Computed values

DFT-LDA gives In2Ni2BiSb [P-4m2, #115] (remark: doubtful: it includes the strain energy of another functional's geometry) an enthalpy of mixing ΔH_mix from the F-43m end members InNiSb and InNiBi of 0.605 meV per atom.